Calculations on Cs2ZnTe2 (Ibam) with HSE06 yield a calculated Eg (direct) of 3.10 eV and a calculated electronic band gap Eg with SOC included of 2.83 eV.

Calculations on Rb₄Te₄Zr (P4₂/nmc) with HSE06 yield a calculated Eg (direct) of 3.06 eV and a calculated electronic band gap Eg with SOC included of 2.93 eV.

Calculations on Ga₂O₅Zr (Cmcm) with HSE06 yield a calculated Eg (direct) of 5.37 eV.

Calculations on O₅RaTi₂ (Pnma) with HSE06 yield a calculated Eg (direct) of 5.13 eV, a calculated electronic band gap Eg with SOC included of 4.96 eV, a density of 5.63 g/cm³ and a decomposition energy ΔEd (compound minus competing phases) of -24 meV atom⁻¹.

Calculations on GeMgS₄Zn (I-4) with HSE06 yield a calculated Eg (direct) of 3.22 eV and a calculated electronic band gap Eg with SOC included of 3.18 eV.

With HSE06, we obtain for Bi₂Mg₂Sr (P-3m1) a calculated Eg (direct) of 1.13 eV and a calculated electronic band gap Eg with SOC included of 0.48 eV.

With HSE06, we obtain for natisite-type Li₂O₅SiV a calculated Eg (direct) of 4.09 eV, a density of 3.21 g/cm³ and a decomposition energy ΔEd (compound minus competing phases) of -9 meV atom⁻¹.

With HSE06, we obtain for Cu₂MgSe₄Sn (I-4) a calculated Eg (direct) of 1.00 eV.

With r2SCAN+U+rVV10, we obtain for Ba₂CuO₄Sc (P4/mmm) a calculated Eg (direct) of 2.72 eV.

Calculations on As₄BeGe₂Hg (I-4) with HSE06 yield a calculated Eg (direct) of 0.82 eV and a calculated electronic band gap Eg with SOC included of 0.68 eV.

Calculations on tetragonal CaO₃Ti (I4/mcm) with HSE06 yield a calculated Eg (direct) of 3.89 eV. In the lab, CaO3Ti (orthorhombic perovskite, Pnma) shows a smallest direct gap of 3.5 eV (Gamma-Gamma, approximate).

Calculations on double perovskite Sr2AlTaO6 (Fm-3m) with HSE06 yield a calculated Eg (direct) of 5.24 eV.